First-principles data

compound & symmetry & method & bulk modulus B$_{0}$ [GPa] \\
\hline
CsKLiSb & P2$_{1}$/m, No. 11 & DFT (r2SCAN) & 14 \\